Calculated properties

[PBEsol + Landauer transport] fcc Ag bicrystal boundary of Σ3 asymmetric tilt type, (55-7)∥(-1-13), tilt axis [1-10] (remark: the same calculation in r2SCAN missed its lab check; may depend on the cell's size): Sharvin-corrected specific resistance = 0.110 fΩ m², average reflection probability R for electrons incident from the (55-7) grain = 8.27 %, average reflection probability R for electrons incident from the (-1-13) grain = 9.10 %, Landauer conductance per unit area = 0.7895 ×10¹⁵ S/m²
[r²SCAN+rVV10] α-cristobalite SiO₂(101) surface with 4.9 single silanol groups per nm², band of the O-H stretch of hydrogen-bonded OH bonded to Si (one mode per cell) at the reacting site before the step O-MoCl4* + H2O → O-MoCl3(OH)* + HCl (earlier: MoCl5 binds at O-H and loses Cl as HCl), lateral cell size 1.6 nm² (remark: such values missed their lab check in r2SCAN+rVV10; rough for a hydrogen-bonded group): anharmonic vibrational frequency in the Morse approximation = 3419 cm^-1
[harmonic transition-state theory on optB88-vdW//rev-vdW-DF2] the reaction Al(CH3)3* + PtF6* → Al(CH3)3F* + PtF5* on Pt(111) (remark: the same calculation in rev-vdW-DF2 missed its lab check on barriers; a bond is so stretched that an adsorbate may be little more than its pieces; only an estimate, as no saddle converged): log10(kf/s⁻¹) at 200 °C, per site at unit coverages = 13.0, log10(kf/s⁻¹) at 300 °C, per site at unit coverages = 13.1, log10(kf/s⁻¹) at 400 °C, per site at unit coverages = 13.1, base-10 logarithm of the per-site reverse rate constant in s⁻¹ at 300 °C and unit coverages = -3.7
[DFT (r2SCAN)] hexagonal Zr (space group P6₃/mmc), Pd in an interstitial position (remark: not checked against measurements): heat of solution of Pd from bulk palladium = 0.79 eV